At the r²SCAN level, the magnesium manganese iron arsenide Mg3Mn4Fe9As8 (space group P4mm) shows a cell volume per atom of 15.2 A^3/atom.